First-principles data

zinc-blende GaAs, silicon incorporated on the gallium sublattice neighboring oxygen incorporated on the arsenic sublattice, charge 0, atom: O with 1 Si at 1.62 Å and 1 Ga at 1.97 Å, part of the defect by DFT (r2SCAN) => Bader charge of O (ground state) -1.48 e
bare (111)-oriented platinum surface, O atom (in CO; bonded to C) of the adsorbed product of the step Ru(dmbd)(CO)3 → Ru(dmbd)(CO)2* + CO* (dmbd = 2,3-dimethylbutadiene), at a coverage of 0.94/nm² by r²SCAN on r²SCAN+rVV10 geometries (remark: the program warned about the relaxation's electronic state; the product may have lower forms) => Bader charge of O (ground state) -1.09 e, Bader charge of O (with the core hole, counting its charge) -0.71 e, adsorbate's gain of Bader electrons with the core hole (which overstates the charge transfer) 0.89
monoclinic HfO2 in No. 14, fluorine at an interstitial site neighboring aluminum incorporated on the hafnium sublattice, charge -2, on the O site with 3 Hf at 2.04 to 2.14 Å, atom: O with 1 Al at 1.83 Å, 2 Hf at 2.06 to 2.07 Å and 1 F at 2.37 Å, 1.8 Å from the defect by DFT (r2SCAN) => Bader charge of O (ground state) -1.39 e, change in the Bader charge of O (from the perfect crystal) -0.10 e
Mo(110), with half a layer of O in threefold hollows (2×1), O atom (in C2F3O2; bonded to C) of reacted CF3COOH (split into C2F3O2 (on Mo) and H (on Mo)), coverage 0.89 per nm² by r²SCAN on r²SCAN+rVV10 geometries (remark: other products may be lower) => Bader charge of O (ground state) -1.13 e, Bader charge of O (with the core hole, counting its charge) -0.71 e, adsorbate's gain of Bader electrons with the core hole (which overstates the charge transfer) 0.70
bare, unpassivated NiSi(010) (space group No. 62, Pnma setting, b shortest), O atom (bonded to 2 Si of the surface) of reacted O3 (split into O (on Si) and 2 × O (on Ni and Si)), at a coverage of 0.89/nm² by r²SCAN on r²SCAN+rVV10 geometries (remark: the thin slab distorts; the surface is metastable, as it has a lower form; other products may be lower) => Bader charge of O (ground state) -1.59 e, Bader charge of O (with the core hole, counting its charge) -0.98 e, adsorbate's gain of Bader electrons with the core hole (which overstates the charge transfer) 0.41
bare, unpassivated (0001) surface of the α polymorph of Al2O3, surface O atom (bonded to 3 Al, and to O of the adsorbate; 0.2 Å below the adsorbate-free surface's top heavy atom) beside adsorbed atomic O, at a coverage of 0.73/nm² by r²SCAN on r²SCAN+rVV10 geometries => Bader charge of O (ground state) -1.03 e
monoclinic ZrO2 in P21/c, interstitial H next to interstitial O, charge +1, on the O site with 3 Zr at 2.05 to 2.16 Å, atom: O with 1 O at 1.49 Å and 3 Zr at 2.21 to 2.23 Å, bonded to the defect's own O by DFT (r2SCAN) => Bader charge of O (ground state) -0.72 e, change in the Bader charge of O (from the perfect crystal) 0.58 e
alpha-quartz SiO2, gold incorporated on the silicon sublattice, charge state -1 by DFT (r2SCAN) => Bader charge of O (one atom 1.0 Å from the defect's centre) -1.31 e, Bader charge of Si (one atom 2.1 Å from the defect's centre) 3.20 e, Bader charge of O (mean over 2 atoms 2.3 Å from the defect's centre) -1.30 e, Bader charge of O (one atom 2.8 Å from the defect's centre) -1.62 e, Bader charge of O (one atom 2.9 Å from the defect's centre) -1.33 e, Bader charge of O (mean over 2 atoms 3.1 Å from the defect's centre) -1.62 e